Calculated properties

formula; system; method; remark; mean ICOHP of the intact back bonds to Zr before the modification (lifted surface N bonded to 1 S of the added atoms) [eV]; mean ICOHP of the intact back bonds to Zr after the modification (lifted surface N bonded to 1 S of the added atoms) [eV]
initially bare ZrN(100), after adsorbing 19.1 S per nm²; 0.84 nm² cell; r2SCAN+rVV10; "a rebuilt layer, which a real surface needn't reach; from a provisional projection; the slab may be too thin"; -3.39; -3.38